First-principles data

N12 gives AgZn2Ga [R3m, rhombohedral] (+3.38% shear strain between [1-100] and [11-20]) a density of states within about 0.2 eV of the Fermi energy of 0.280 states/eV per atom, an average electron speed at the Fermi level of 10.05 10⁵ m/s, a strain energy per atom of 1.169 meV atom⁻¹ and a σ_shear of 0.645 GPa. DFT (LDA) gives VPt2Al [Fm-3m, cubic] (on the lattice of VNi2Al) a density of states within about 0.2 eV of the Fermi energy of 1.108 states/eV per atom, an average electron speed at the Fermi level of 3.244 10⁵ m/s and a maximum site-projected spin moment of 0.001 μB. DFT (LDA) predicts that MgMnNi4Au2N2 [I4/mmm, tetragonal] (-3% biaxial strain in the (100) plane, other dimensions held) (remark: not the ground state) has a density of states within about 0.2 eV of the Fermi energy of 0.543 states/eV per atom, a spin polarization near the Fermi level of -7.26 % and a maximum site-projected spin moment of 2.844 μB. DFT-r2SCAN gives Y3Cd2Ag [P4/mmm, tetragonal] a density of states within about 0.2 eV of the Fermi energy of 0.737 states/eV per atom, a direction-averaged Drude plasma frequency of 4.014 eV, an ab-plane unscreened plasma frequency of 4.156 eV, a ħω_p,c of 3.715 eV, a (ρλ)_avg over directions of 14.58 10⁻¹⁶ Ω m² and an ab-plane ρ × λ of 13.64 10⁻¹⁶ Ω m². LAK predicts that MoAl3Cu2 [P4/mmm, tetragonal] (remark: doubtful) has a density of states within about 0.2 eV of the Fermi energy of 0.532 states/eV per atom. DFT-r2SCAN gives TaRhCoZn [I-4m2, tetragonal] (at 20 GPa) a density of states within about 0.2 eV of the Fermi energy of 0.316 states/eV per atom and an average electron speed at the Fermi level of 5.894 10⁵ m/s. DFT-PBEsol gives Mg3Ir2RuIn3 [P-62m] a density of states within about 0.2 eV of the Fermi energy of 0.693 states/eV per atom, a Hill-averaged shear modulus G_H of 35.88 GPa, a Young's modulus E in the Hill approximation of 97.89 GPa, an elastic stiffness coefficient c11 of 197.8 GPa, an elastic stiffness coefficient c12 of 93.83 GPa and an elastic stiffness coefficient c13 of 92.62 GPa. DFT-HSE06 gives TaNi3 [Pmmn, orthorhombic] a density of states within about 0.2 eV of the Fermi energy of 0.386 states/eV per atom. DFT-r2SCAN gives HfTaWMo [Cmm2, orthorhombic] a density of states within about 0.2 eV of the Fermi energy of 0.945 states/eV per atom, an average electron speed at the Fermi level of 4.490 10⁵ m/s, a direction-averaged Drude plasma frequency of 6.580 eV and a (ρλ)_avg over directions of 7.047 10⁻¹⁶ Ω m². rVV10 gives Mn4S3Te [Cm] (remark: not the ground state) a density of states within about 0.2 eV of the Fermi energy of 0.614 states/eV per atom, a spin polarization near the Fermi level of -57.47 % and a maximum site-projected spin moment of 4.346 μB. vdW-DF3-opt2 gives AuPd [Pmmn, orthorhombic] (remark: doubtful: the average over energy may be far from the value at the Fermi level itself, and can even change the other way) a density of states within about 0.2 eV of the Fermi energy of 0.968 states/eV per atom and an average electron speed at the Fermi level of 3.154 10⁵ m/s. r²SCAN+rVV10 gives Cr3Co4Zn [R-3m, rhombohedral] a density of states within about 0.2 eV of the Fermi energy of 0.762 states/eV per atom, a spin polarization near the Fermi level of 74.18 % and a maximum site-projected spin moment of 1.388 μB. r²SCAN+D3(BJ) predicts that WC-type NbN [P-6m2] (-3% uniaxial strain along [11-20], other dimensions held) has a density of states within about 0.2 eV of the Fermi energy of 0.081 states/eV per atom, a strain energy per atom of 19.95 meV atom⁻¹ and a uniaxial stress σ (positive in tension) of -20.66 GPa. DFT-HSE06 gives BaIrNiCu [R3m, rhombohedral] (+1.6% biaxial strain in the (0001) plane) a density of states within about 0.2 eV of the Fermi energy of 0.282 states/eV per atom, an average electron speed at the Fermi level of 5.248 10⁵ m/s, a strain energy per atom of 9.362 meV atom⁻¹ and a mean in-plane stress σ_∥ (positive = tensile) of 4.359 GPa. rev-vdW-DF2 predicts that ordered Zr1.5Ti0.5PS2 [Pm, monoclinic] has a density of states within about 0.2 eV of the Fermi energy of 0.445 states/eV per atom. r²SCAN+SOC gives Sc2NiPd [P4/mmm, tetragonal] (remark: doubtful) a density of states within about 0.2 eV of the Fermi energy of 0.573 states/eV per atom. DFT (LDA) gives CaIrAs [P-6m2, hexagonal] a density of states within about 0.2 eV of the Fermi energy of 0.635 states/eV per atom and an average electron speed at the Fermi level of 5.118 10⁵ m/s. HSE06+D3(BJ) predicts that NbW2S4Te2 [Cm, monoclinic] has a density of states within about 0.2 eV of the Fermi energy of 0.300 states/eV per atom. DFT (LDA) predicts that ZrVMo [P3m1, trigonal] has a density of states within about 0.2 eV of the Fermi energy of 1.151 states/eV per atom and an average electron speed at the Fermi level of 3.209 10⁵ m/s. r²SCAN-L predicts that TiNb2Si2 [P4/mbm, tetragonal] has a density of states within about 0.2 eV of the Fermi energy of 0.273 states/eV per atom. PBEsol+SOC predicts that scandium digermanide [Cmcm, orthorhombic] (+3.6% uniaxial strain along [001], other dimensions held) has a density of states within about 0.2 eV of the Fermi energy of 0.408 states/eV per atom. DFT-HSE06 gives BaCuSn [P-6m2, hexagonal] a density of states within about 0.2 eV of the Fermi energy of 0.517 states/eV per atom and an average electron speed at the Fermi level of 5.589 10⁵ m/s. r²SCAN+SOC gives ordered Ti0.5Zr0.5Cu [P4mm, tetragonal] a density of states within about 0.2 eV of the Fermi energy of 0.614 states/eV per atom and an average electron speed at the Fermi level of 4.108 10⁵ m/s. DFT (LDA) predicts that FeMn3B2 [Fmm2, orthorhombic] (+2% biaxial strain in the (001) plane) has a density of states within about 0.2 eV of the Fermi energy of 1.064 states/eV per atom, a strain energy per atom of 7.741 meV atom⁻¹ and a mean in-plane stress σ_∥ (positive = tensile) of 7.943 GPa. rVV10 gives PtPd2In3 [P4/mmm, tetragonal] a density of states within about 0.2 eV of the Fermi energy of 0.415 states/eV per atom. LDA (VWN) predicts that EuLaZn3In [P3m1, trigonal] has a density of states within about 0.2 eV of the Fermi energy of 1.177 states/eV per atom, a spin polarization near the Fermi level of 27.60 % and a maximum site-projected spin moment of 6.697 μB. r²SCAN+D3(BJ) gives VTiS3Se [P3m1] a density of states within about 0.2 eV of the Fermi energy of 0.303 states/eV per atom, a spin polarization near the Fermi level of 56.29 %, a Hill-averaged shear modulus G_H of 26.92 GPa, a Young's modulus E in the Hill approximation of 66.38 GPa, an elastic stiffness coefficient c11 of 127.3 GPa and an elastic stiffness coefficient c12 of 41.58 GPa. DFT-PBEsol gives ScAuAg2 [P4mm, tetragonal] a density of states within about 0.2 eV of the Fermi energy of 0.431 states/eV per atom, an average electron speed at the Fermi level of 5.753 10⁵ m/s, a Hill-averaged shear modulus G_H of 35.93 GPa, a Young's modulus E in the Hill approximation of 97.61 GPa, an elastic stiffness coefficient c11 of 133.1 GPa and an elastic stiffness coefficient c12 of 113.9 GPa. r²SCAN+SOC predicts that W5Mo4 [I4/mmm, tetragonal] (at 10 GPa) has a density of states within about 0.2 eV of the Fermi energy of 0.433 states/eV per atom. r²SCAN+SOC predicts that L12 Pt3In [Pm-3m] has a density of states within about 0.2 eV of the Fermi energy of 0.688 states/eV per atom and an average electron speed at the Fermi level of 3.623 10⁵ m/s. DFT (LDA) gives La3SnO [Pm-3m, cubic] (+0.8% biaxial strain in the (001) plane) a density of states within about 0.2 eV of the Fermi energy of 0.911 states/eV per atom, a strain energy per atom of 1.609 meV atom⁻¹ and a mean in-plane stress σ_∥ (positive = tensile) of 1.193 GPa. DFT-PBEsol predicts that SrRuIrS6 [P312] has a density of states within about 0.2 eV of the Fermi energy of 0.542 states/eV per atom.